Task: estimate the rev-vdW-DF2//r²SCAN+rVV10 result for the reaction Ru(dmbd)(CO)3 → Ru(dmbd)(CO)2* + CO* (Ru(dmbd)(CO)3 = tricarbonyl(2,3-dimethylbutadiene)ruthenium) at a full inhibitor layer of butanethiol (bound by BuSH → C4H9S* + ½ H2; 5.6 per nm²) on bare TiN(100) (1.78 nm² cell) (remark: not checked against measurements; from a constrained structure, not a true saddle; the inhibitors move aside, over an unknown barrier; the reference layer relaxed to a lower form).
Answer: transition-state energy (relative to the separated reactants) 6.07 eV and shift of the transition-state energy by the inhibitor (inhibited less uninhibited surface, each at its best site) 6.63 eV

Task: estimate the rev-vdW-DF2//r²SCAN+rVV10 result for the reaction Hf-O-H* + ZrCl4 → Hf-O-ZrCl3* + HCl (next cycle's ligand exchange; following O-H* + HfCl4 → O-HfCl3* + HCl and then O-HfCl3* + H2O → O-HfCl2(OH)* + HCl and then O-HfCl2(OH)* + H2O → O-HfCl(OH)2* + HCl and then O-HfCl(OH)2* + H2O → O-Hf(OH)3* + HCl; the grafted Hf is bonded to one O and one OH of the surface) on α-cristobalite SiO2(101) with 4.9 single silanols per nm² (1.63 nm² cell) (remark: r2SCAN+rVV10 missed its lab check on barriers; a lower path may exist).
Answer: transition-state energy (relative to the separated reactants) -0.58 eV and reverse barrier (from the adsorbed products) 0.01 eV

Task: estimate the rev-vdW-DF2//r²SCAN+rVV10 result for the reaction [C5H7O2]* + Ru(C6H6)(chd) → [C5H7O2]Ru(C6H6)* + chd (Ru(C6H6)(chd) = (benzene)(1,3-cyclohexadiene)ruthenium) at a full inhibitor layer of acetylacetone (enol) (bound by Hacac + NH2* → C5H7O2* + NH3; 3.4 per nm²) on a-Si3N4 surface bearing 4.3 NH2 groups and 4.3 NH groups per nm² (1.16 nm² surface unit cell) (remark: not checked against measurements; from a constrained structure, not a true saddle; its edge-sharing tetrahedra may be unusually reactive; one patch of a glass that a learned potential made; the products lie above the transition state; the slab has a lower form).
Answer: transition-state energy (relative to the separated reactants) 2.18 eV

Q: What does r²SCAN+rVV10 give for the reaction Mo(CO)6 → Mo(CO)5* + CO at a full inhibitor layer of ethanol (bound by EtOH + OH* → C2H5O* + H2O; 5.4 per nm²) on amorphous Al2O3 surface bearing 7.2 OH groups per nm² (1.11 nm² surface unit cell) (remark: not checked against measurements; a higher saddle may lie on the way; a surface atom is drawn up, over an unknown barrier; an unconfirmed saddle; one patch of a glass that a learned potential made; the slab has a lower form)?
A: The transition-state energy (relative to the separated reactants) is 2.28 eV and the activation barrier (from the adsorbed state) is 2.86 eV.

Q: What does optB88-vdW//r²SCAN+rVV10 give for the reaction HfCp2Me2 → Hf(C5H5)2Me* + Me* (HfCp2Me2 = bis(cyclopentadienyl)dimethylhafnium) at a full inhibitor layer of acetic acid (bound by AcOH → C2H3O2* + ½ H2; 7.4 per nm²) on bare W(110) (1.48 nm² cell) (remark: not checked against measurements; from a constrained structure, not a true saddle)?
A: The transition-state energy (relative to the separated reactants) is 6.52 eV, the activation barrier (from the adsorbed state) is 7.15 eV and the shift of the transition-state energy by the inhibitor (inhibited less uninhibited surface, each at its best site) is 8.08 eV.

Q: What does rev-vdW-DF2//r²SCAN+rVV10 give for the reaction MoCl5 → MoCl4* + Cl* at a full inhibitor layer of imidazole (bound by imidazole → C3H3N2* + ½ H2; 5.9 per nm²) on bare molybdenum(110) (1.54 nm² surface unit cell) (remark: not checked against measurements)?
A: The transition-state energy (relative to the separated reactants) is -1.51 eV and the reaction energy (from the separated reactants to the adsorbed products) is -2.77 eV.

Task: estimate the rev-vdW-DF2//r²SCAN+rVV10 result for the reaction AlEt3 → AlEt2* + Et* (AlEt3 = triethylaluminium) at a full inhibitor layer of aniline (bound by aniline → C6H6N* + ½ H2; 1.9 per nm²), less one molecule per cell, on bare ruthenium(0001) (1.57 nm² surface unit cell) (remark: not checked against measurements; an unconfirmed saddle).
Answer: transition-state energy (relative to the separated reactants) -2.36 eV

Q: What does r²SCAN+rVV10 give for the reaction O-H* + Ru(tmm)(CO)3 → O-Ru(CO)3(tmm·H)* (Ru(tmm)(CO)3 = tricarbonyl(trimethylenemethane)ruthenium) at a full inhibitor layer of aniline (bound by aniline + OH* → C6H6N* + H2O; 4.2 per nm²), less one molecule per cell, on amorphous HfO2 surface bearing 6.7 OH groups per nm² (1.19 nm² surface unit cell) (remark: not checked against measurements; one patch of a glass that a learned potential made)?
A: The transition-state energy (relative to the separated reactants) is 2.44 eV, the activation barrier (from the adsorbed state) is 3.02 eV, the shift of the transition-state energy by the inhibitor (inhibited less uninhibited surface, each at its best site) is 2.15 eV and the reaction energy (from the separated reactants to the adsorbed products) is 1.15 eV.

Q: What does HSE06-D3(BJ)//r²SCAN+rVV10 give for the reaction O-H* + Si(nPr)(OMe)3 → O-Si(nPr)(OMe)2* + MeOH (Si(nPr)(OMe)3 = trimethoxy(propyl)silane) on hydroxylated monoclinic ZrO2(-111), with 4.5 bridging OH per nm² (1.33 nm² cell) (remark: r2SCAN+rVV10 missed its lab check on barriers)?
A: The transition-state energy (relative to the separated reactants) is -1.95 eV.

Q: What does r²SCAN+rVV10 give for the reaction HfCp(NMe2)3 → C11H22HfN3* + H* (by C-H scission; HfCp(NMe2)3 = (cyclopentadienyl)tris(dimethylamido)hafnium) at a full inhibitor layer of butyl(dimethylamino)dimethylsilane (bound by SiMe2(nBu)(NMe2) → SiC8H20N* + ½ H2; 1.3 per nm²), less one molecule per cell, on bare copper(111) (1.48 nm² surface unit cell) (remark: not checked against measurements)?
A: The transition-state energy (relative to the separated reactants) is -0.63 eV, the activation barrier (from the adsorbed state) is 0.65 eV, the shift of the transition-state energy by the inhibitor (inhibited less uninhibited surface, each at its best site) is 0.01 eV and the reaction energy (from the separated reactants to the adsorbed products) is -0.85 eV.